Simulation summary

## gas-phase dissociation GeMe3Et → GeMe2Et + CH3
B2GP-PLYP-D3(BJ)//ωB97X-D3(BJ) results
remark: not checked against measurements
ΔE_diss(0 K): 3.39 eV

## non-crystalline HfO₂ with 6.7 F atoms per square nanometre, reaction Hf(OCH3)2* + F* + CH3OH(g) → Hf(OCH3)3* + HF(g) at a top Hf atom (originally bonded to 5 F and 1 O), 1.19 nm² cell
rev-vdW-DF2//r2SCAN+rVV10 results
remark: not checked against measurements; one patch of a glass that a learned potential made; the surface is metastable, as it has a lower form
ligand-uptake reaction energy: 0.28 eV